compound  space group  functional  result
YHf$_{3}$Pd$_{12}$  P4/mmm  r²SCAN  absorptive part of the interband relative permittivity at 3 eV 24; absorptive part of the interband relative permittivity at 5 eV 9.0
RhPt$_{3}$B$_{2}$  Pm  r²SCAN  absorptive part of the interband relative permittivity at 0.5 eV 38; absorptive part of the interband relative permittivity at 0.75 eV 18; absorptive part of the interband relative permittivity at 1 eV 20; absorptive part of the interband relative permittivity at 1.25 eV 19; absorptive part of the interband relative permittivity at 1.5 eV 20; absorptive part of the interband relative permittivity at 2 eV 18